DFT results

Task: estimate the PBEsol result for CaLa$_2$SnO (P4/mmm, #123).
Answer: resistivity–mean free path product in the basal plane 14.11 10⁻¹⁶ Ω m², ρλ figure of merit for c-axis transport 13.86 10⁻¹⁶ Ω m², Poisson's ratio (Hill) 0.282, aggregate compressional wave velocity V$_P$ 4.369 km s⁻¹, polycrystalline transverse sound velocity 2.406 km s⁻¹ and elastic Debye temperature θ$_D$ 276.8 K

Task: estimate the HSE06 result for TiMo$_3$ (Fm-3m, #225).
Answer: N(E) within ~0.2 eV of E$_F$ 0.725 states/eV per atom and mean Fermi velocity ⟨v$_F$⟩ 6.230 10⁵ m/s